rev-vdW-DF2 run on N2H4 adsorbed on Mo(111) finished: zero-point energy change on adsorption = 0.05 eV, net Bader charge on the adsorbate = -0.05 e, work function change on adsorption (one adsorbate per 1.2 nm²) = -0.82 eV, highest harmonic wavenumber of the adsorbate = 3304 cm-1
rev-vdW-DF2 run on CH4 adsorbed on Ru(0001) finished: zero-point energy change on adsorption = 0.01 eV, net Bader charge on the adsorbate = -0.02 e, work function change on adsorption (one adsorbate per 1.02 nm²) = -0.15 eV, highest harmonic wavenumber of the adsorbate = 3054 cm-1